Computed values

compound, case, method, remark, mass-weighted displacement ΔQ between the charge states (-2/-3) [amu^½ Å], largest displacement of an atom between the charge states (-2/-3) [Å]
m-hafnium oxide, "iridium substitutional on hafnium, N↑ − N↓ equivalent to 1 μB at q = -2 and 0 μB at q = -3", r2SCAN, one charge is never the lowest (negative U), 2.57, 0.11